DFT results

According to HISS, Co4Pd3Ni3 [No. 156] (-2% uniaxial strain along [11-20]) has a net moment of 1.06 μB/atom.